Computed values

We ran r²SCAN on CaSO4 [P6222] and found that its net magnetization is 0.00 Bohr magnetons per atom.
We ran HSE on rhombohedral SnMnF₆ [No. 148] (remark: the magnetic order is undecided) and found that its net magnetization is 0.00 Bohr magnetons per atom.
We ran r²SCAN on hexagonal Cd₂Tm [No. 191] (remark: 4f moments left out) and found that its net magnetization is 0.00 Bohr magnetons per atom.
We ran HSE on monoclinic Sc₄YLa₃O₁₂ [No. 6] and found that its net magnetization is 0.00 Bohr magnetons per atom.